Simulation summary

Within SevenNet-l3i5 (machine-learned potential), V2MoC2 (No. 36) is found to have an arithmetic mean of the Voigt and Reuss shear moduli of 50.34 GPa, a polycrystalline Young's modulus (Hill) of 141.7 GPa, a Voigt-Reuss-Hill Poisson ratio ν_VRH of 0.407, a polycrystalline longitudinal elastic wave velocity vl of 6.703 km s⁻¹, a transverse elastic wave velocity in the polycrystal of 2.654 km s⁻¹ and a Debye temperature (elastic) of 411.4 K. NaGaW2O8 (No. 164) was studied in PBEsol, where its arithmetic mean of the Voigt and Reuss shear moduli equals 20.36 GPa, its polycrystalline Young's modulus (Hill) equals 53.94 GPa, its elastic stiffness constant C11 equals 133.0 GPa, its elastic stiffness constant C12 equals 68.40 GPa and its elastic stiffness constant C13 equals 24.86 GPa.